First-principles data

Hg4PoTe3 [P-43m] / r2SCAN+rVV10 / energy of formation -0.12 eV per atom
NaPdZn [P4/mmm] / r²SCAN / energy of formation -0.36 eV per atom
MoFe3Au3ZnSn [P4mm] / r²SCAN / energy of formation -0.02 eV per atom
Co5Pd3 [P4/mmm] / r²SCAN / energy of formation 0.00 eV per atom
YTa3N6 [P2_1/m] / r²SCAN / energy of formation -1.30 eV per atom
BaLaTiNbO6 [P-43m] / r²SCAN / energy of formation -3.27 eV per atom
RuSbTe4 [P1] / r2SCAN+rVV10 / energy of formation -0.21 eV per atom
Zn3Sb2P4 [Pc] / r2SCAN+rVV10 / energy of formation -0.17 eV per atom
ScHgAl [P6_3/mmc] / r²SCAN / energy of formation -0.42 eV per atom
ordered ScSn0.5Si0.5Se3 [R3] / r2SCAN+rVV10 / energy of formation -1.14 eV per atom
Mg4In2O6(O2) [P2_1/c] / r²SCAN / energy of formation -2.27 eV per atom
CuW2O6 [P4/mmm] / r²SCAN / energy of formation -1.83 eV per atom
VRu3Rh2Ir2 [Fmmm] / r²SCAN / energy of formation -0.17 eV per atom
Cs4NaPbNS3 [P1] / HSE / energy of formation -0.86 eV per atom
Ti2NbO5 [P4/mmm] / r2SCAN+U / energy of formation -2.90 eV per atom
Bi2FeTe5 [P2_1/c] / r2SCAN+rVV10 / energy of formation -0.16 eV per atom